## hydrogen adatom on the Ir(211) surface precovered with 2.2 hfac per nm², 1.82 nm² cell, hfac: hexafluoroacetylacetonate
rev-vdW-DF2 results
remark: this method missed its lab check on clean surfaces
formation energy (against H2(g)): -0.58 eV